Al [Fm-3m], randomly placed Sn atoms on Al sites, 25.0 per 100 lattice sites by DFT (PBEsol) (remark: the lattice partly rebuilt itself on relaxing; a cell changed shape, which a film might not allow) => closest Sn···Sn contact 2.96 Å, shortest Sn–Al distance 2.76 Å, closest Al···Al contact 2.60 Å